At the r²SCAN level, Ca3Cd2As2Se2 in R-3m shows a computed band gap of 1.30 eV.

According to r²SCAN, RbNdO2 in R-3m, #166 (remark: 4f levels left out) has a computed band gap of 3.85 eV.